[PET-MAD-S 1.6 (machine-learned potential)] Al3GaN3P (Cm), -3% biaxial strain parallel to (010): volume = 12.4 Å³ per atom
[TM] ZnPbSSe (P3m1): volume = 25.0 Å³ per atom